Crystal & System & Functional & Remark & Diffusion barrier of the Re interstitial or interstitialcy along [$\bar{1}$11] [eV] & Diffusion barrier of the Re interstitial or interstitialcy along [1$\bar{1}$2] [eV] \\
\hline
Re interface diffusion at the Mo(110) ∥ TiN(111) CSL interface (Ti termination) & 14:13 surface unit cells, twist angle 0.8°, in-plane strain in TiN of 0.2% and -2.7% & DFT (PBEsol) & the same calculation in r2SCAN missed its lab check; an idealized interface; may depend on the cell's width & 0.68 & 0.68 \\